Simulation summary

Formula	Space group	System	Method	Remark	Result
TiNbCN	I4_1md, no. 109	substitutional Ta on the Nb site, 1 of 8 replaced	PBEsol	-	mean density of states in a window of roughly ±0.4 eV centred on E_F 0.341 states/eV per atom
FeAl5	I4/mcm, no. 140	-	PBEsol+SOC	-	mean density of states in a window of roughly ±0.4 eV centred on E_F 0.606 states/eV per atom
Ta2WMoSe8	P-6m2	Sb substituting for Se (site 2 of 4), 1 in 32	r2SCAN+D3(BJ)	-	mean density of states in a window of roughly ±0.4 eV centred on E_F 0.443 states/eV per atom
Ti3NTe	Cmcm	-	HSE06	-	mean density of states in a window of roughly ±0.4 eV centred on E_F 0.532 states/eV per atom
Ca3Cu2Al7	C2/m, no. 12	-	v2-sregTM	-	mean density of states in a window of roughly ±0.4 eV centred on E_F 0.383 states/eV per atom
TaAu4	C2/m, no. 12	neutral H interstitial defect, supercell of 30 atoms	HISS	-	mean density of states in a window of roughly ±0.4 eV centred on E_F 0.424 states/eV per atom
MnP-type PtSi	-	substitutional Sc on the Pt site, 1 of 16 replaced	r2SCAN+SOC	-	mean density of states in a window of roughly ±0.4 eV centred on E_F 0.274 states/eV per atom
La2Pt4ZnGa3	P-4m2, no. 115	neutral Pt-on-Ga antisite defect (5-fold site), supercell of 30 atoms	r2SCAN	-	mean density of states in a window of roughly ±0.4 eV centred on E_F 0.573 states/eV per atom
Sr2ZrAlO6	Fm-3m, no. 225	substitutional W on the Zr site, 1 of 4 replaced	PBEsol	-	mean density of states in a window of roughly ±0.4 eV centred on E_F 0.352 states/eV per atom
Mg3HfPd4	I4/mmm	neutral Hf vacancy, 32-atom cell	PBEsol	-	mean density of states in a window of roughly ±0.4 eV centred on E_F 0.485 states/eV per atom
PuPt5	F-43m, no. 216	substitutional Au on the Pt site (6-fold site), 1 of 20 replaced	HSE06	not the ground state	mean density of states in a window of roughly ±0.4 eV centred on E_F 0.601 states/eV per atom; electron spin polarization in an energy window around E_F 15.28 %; max. atomic spin moment m_s 4.697 μB
Y8P3S4	C2/m	neutral Y vacancy (next to 2 P and 3 S), 30-atom cell	r2SCAN	-	mean density of states in a window of roughly ±0.4 eV centred on E_F 0.337 states/eV per atom
SrLaPt2P2	P6_3/mmc, no. 194	-	rev-vdW-DF2	-	mean density of states in a window of roughly ±0.4 eV centred on E_F 0.366 states/eV per atom
α-Ta2C	P-3m1	Gd substituting for Ta, 1 in 18	HSE06	-	mean density of states in a window of roughly ±0.4 eV centred on E_F 0.241 states/eV per atom; electron spin polarization in an energy window around E_F -8.63 %; total spin magnetic moment of the cell 7.734 μB; max. atomic spin moment m_s 6.933 μB
ScHf2ZrN4	P2/m, no. 10	substitutional S on the N site (next to 3 Hf, 1 Sc and 2 Zr), 1 of 16 replaced	PBEsol	-	mean density of states in a window of roughly ±0.4 eV centred on E_F 0.287 states/eV per atom
ZrPtAl	P-62c, no. 190	neutral Zr-on-Pt antisite defect (next to 6 Al and 3 Zr), supercell of 36 atoms	r2SCAN	doubtful: the average over energy may be far from the value at the Fermi level itself, and can even change the other way	mean density of states in a window of roughly ±0.4 eV centred on E_F 0.478 states/eV per atom